First-principles data

When the scandium indium nitride ScInN2 in P3m1 is calculated with MACE-MPA-0 (machine-learned potential), the C44 is 42.95 GPa, the VRH Poisson's ratio is 0.322, the longitudinal wave speed cL in a polycrystal is 5.760 km s⁻¹, the transverse elastic wave velocity in the polycrystal is 2.953 km s⁻¹ and the elastic-constant Debye temperature TD is 397.2 K.